Computed values

Task: estimate the DFT-HSE06 result for Rb2LaBiTe3S in Pm.
Answer: mixing energy relative to Rb2LaBiTe4 and Rb2LaBiS4 in the P2/m structure 5.345 meV atom⁻¹